DFT results

Zr2VCr2N5 (R3m); SevenNet-l3i5 (machine-learned potential); volume per atom: 10.0 Å³/atom
SrNi3O4 (Pm-3n), on the lattice of CaNi3O4; PBEsol; computed band gap: 0.00 eV
Zr4FeNi (I422); PBEsol; bulk modulus B: 123 GPa
Pu2Pt2Pb (P4/mbm); LDA; net spin moment: 2.03 μ_B/atom
CoAg3Al3 (R3m); PET-OMat-S (machine-learned potential); heat of formation: 0.00 eV atom⁻¹
CsCl-type ScCu; PET-OMAD-S (machine-learned potential) (remark: without LO-TO splitting); top zone-centre optical mode: 195 cm-1
Li4Sn2S5O (Cm); HSE06; computed minimum direct energy gap: 1.942 eV; mh* (harmonic average over directions): 1.008 mₑ
TaMoCo (I4mm); r2SCAN-L; average DOS within approximately ±0.2 eV of the Fermi level: 0.866 states/eV per atom; average electron speed at the Fermi level: 3.136 10⁵ m/s; spin polarization near the Fermi level: 22.53 %; max. atomic spin moment ms: 1.525 μ_B